First-principles data

formula; case; method; remark; ionization energy [eV]
SnInBiTe4; sheet; revTPSS; doubtful; 5.18
B2NSb; sheet, +0.75% biaxial strain in its plane; PBEsol; -; 4.54
titanous chloride; isolated sheet, ε = +4% along the shortest lattice translation, zero transverse strain; r2SCAN; -; 5.73
platinic oxide; isolated sheet, cell parameters taken from SnO2; HSE06@PBE; -; 7.95
Pb4Se3Te; sheet; LDA; doubtful; 4.64
BiOCl; sheet; SCAN; -; 7.74
Sn2HfS6; sheet; MS0; -; 6.99
dicesium oxide; isolated sheet; r2SCAN+rVV10; -; 1.80